Calculated properties

Sc<sub>5</sub>CoIn<sub>4</sub> [P4/mmm] by r²SCAN → 5p orbital population per In atom (occupied states) 2.5, barycentre of the filled part of the In 5p band referenced to the Fermi energy -2.58 eV